Simulation summary

NiCu2Zn (P4/mmm), +3% uniaxial strain along [001] by PBE -> lowest Γ-point phonon frequency excluding acoustic modes (imaginary reported as negative) 150.0 cm-1
SnPbO<sub>2</sub> (P4mm), +3.6% (001) biaxial strain, out-of-plane dimension fixed by LDA -> lowest Γ-point phonon frequency excluding acoustic modes (imaginary reported as negative) 95.62 cm-1
SnScSe<sub>2</sub>I (I-4m2) by PBEsol -> lowest Γ-point phonon frequency excluding acoustic modes (imaginary reported as negative) 26.20 cm-1
tetragonal RuNb by RPBE -> lowest Γ-point phonon frequency excluding acoustic modes (imaginary reported as negative) 130.8 cm-1